First-principles data

Co3Mn2Si in Cmmm, (010) surface plane, slab thickness = 11.9 Å
functional: r²SCAN
work function: 4.73 eV

Sn2Mg2GeO8 in C2/m
functional: HSE06
energy of formation: -1.93 eV/atom

TiZrF6 in R-3m, Hf replacing Zr, on 1 of 4 sublattice sites
functional: PBEsol
lattice constant a: 5.744 Å
lattice constant c: 14.07 Å
mean distance from the doped site to its 6 nearest neighbours: 2.012 Å
change in volume per atom: 0.085 %

Ga4Co5Mn in P4/mmm, (101) surface plane, slab thickness = 11.1 Å
functional: r²SCAN
remark: doubtful
work function: 4.11 eV